crystal & space group & case & theory & energy of a vacancy of Pt with the RPA's correction [eV] \\
\hline
TiPt2 & Immm & neutral Pt vacancy & r2SCAN with the RPA's correction & 2.38 \\
Co1 Pt7 & No. 225 & V(Pt)^{0} center & r2SCAN with the RPA's correction & 1.63 \\
Ga2 K1 Pt3 & No. 191 & V(Pt)^{0} center & r2SCAN with the RPA's correction & 1.55 \\